Calculated properties

We ran r2SCAN+rVV10 on Nb3PoBr3Cl4 in P3m1 and found that its density is 4.91 g/cm³, its energy above competing phases is 34 meV/atom and its cohesive energy is 4.22 eV/atom.
When Pt2CuSn2 in P-3m1, No. 164 is calculated with r2SCAN+rVV10, the formation energy is -0.38 eV/atom.
When Cs2RbGaOS2 in P2_1/c, No. 14 is calculated with DFT (r2SCAN), the density is 3.92 g/cm³, the energy above competing phases is 3 meV/atom and the cohesive energy is 3.46 eV/atom.
When a (110)-oriented Cu7SnS8 surface in F-43m, No. 216 is calculated with DFT (r2SCAN), the work function is 5.72 eV.
When a (111)-oriented CuAl2-type Ta2Ni surface (no spin) is calculated with DFT (r2SCAN), the surface energy is 2.95 J/m2.
We ran the Bethe-Salpeter equation for an X-ray absorption spectrum (on r2SCAN's bands) on COF2 in Cmcm, No. 63 and found that its cross-section at the first peak of the C K edge by the Bethe-Salpeter equation is 9.40 Mb.
We ran DFT (r2SCAN) on TlBa2Sr2V3O12 in P2_1/m, No. 11 and found that its volume is 17.5 Å³/atom.
We ran DFT (r2SCAN) on aluminum monosulfide in P2/m, No. 10 and found that its bulk modulus is 32 GPa.
When SnBi in Fm-3m is calculated with r2SCAN+rVV10, the plasma frequency along a is 9.32 eV, the plasma frequency along b is 9.32 eV, the plasma frequency along c is 9.32 eV and the highest plasma frequency of any direction is 9.32 eV.
We ran r2SCAN with spin-orbit coupling on ordered Na2PdTe0.25S1.75 in Cm, No. 8 and found that its spin splitting at the conduction edge in r2SCAN is 2 meV and its valley splitting of the valence edge in r2SCAN is 0.000 meV.
When PtTiO4 in P2_1/m, No. 11 is calculated with DFT (r2SCAN), the density is 7.39 g/cm³, the energy above competing phases is 52 meV/atom and the cohesive energy is 5.54 eV/atom.
When LiZnSn in F-43m, No. 216 is calculated with r2SCAN, from the optical spectrum, the plasma energy of the free electrons is 6.90 eV.